DFT results

According to r2SCAN-D4/SMD//B3LYP-D4 with no outer waters, the aqueous [SnCl2(OH)2(H2O)2]/[SnCl2(H2O)] couple, [SnCl2(OH)2(H2O)2] + 2 H⁺ + 2 e⁻ ⇌ [SnCl2(H2O)] + 3 H2O (remark: the same calculation in ωB97M-V/SMD missed its lab check; the method's mean absolute error on like measurements is 0.26 V) has a standard electrode potential vs SHE of 0.36 V.